## monoclinic cobalt monosilicide (CoSi) (space group C2/m)
DFT-HSE06 results
calculated band gap: 0.0 eV

## TiAl2 (space group I4/mmm), Hg substituting for Al, 1 in 18
DFT-r2SCAN results
lattice constant a: 2.880 Å
lattice parameter c: 11.70 Å
average bond length at the dopant site (12 nearest neighbors): 2.884 Å
volume change per atom: 1.693 %